Simulation summary

- amorphous Al3O3N, reaction Al-N + H2 → Al-H + H-N of one molecule with one Al-N bond, at one 1.92 Å bond picked for a low transition state, with the attacked Al bonded to 1 O and 3 N, and the leaving N to 4 Al at angles of 101°, 106° and 133° to the bond, with the molecule beside it, before it reacts: r²SCAN+rVV10 (remark: a learned potential made the glass) distance from the attacked Al to the leaving N 1.93 Å, distance from the attacked Al to the molecule's attacking H 3.13 Å, distance from the molecule's attacking H to the transferred H 0.74 Å, distance from the leaving N to the transferred H 2.73 Å